DFT results

4H-SiC [P63mc], C on Si's site next to Cl on C's site, 4H polytype, charge +2, spin 1/2, on the hexagonal site of Si and the quasi-cubic site of C, about Cs symmetry, nucleus: Cl with 3 Si at 2.22 to 2.27 Å and 1 C at 2.53 Å, part of the defect, 2.53 Å from the atom with the most spin | r2SCAN on HSE06 geometries | ³⁵Cl quadrupole coupling constant 25.1 MHz | Voronoi spin population of the atom 0.023 electrons
monoclinic ZrO2 [P21/c], Cl on O's site next to La on Zr's site, charge +1, spin 1/2, on the O site with 3 Zr at a mean 2.09 Å, about C1 symmetry, nucleus: Cl with 2 O at 2.35 to 2.68 Å, 3 Zr at 2.49 to 2.97 Å and 1 La at 2.84 Å, part of the defect, 2.35 Å from the atom with the most spin | DD-PBE0 on HSE06 geometries (remark: this charge is never the stable one; the sign means little, as η is near 1) | ³⁵Cl quadrupole coupling constant -21.0 MHz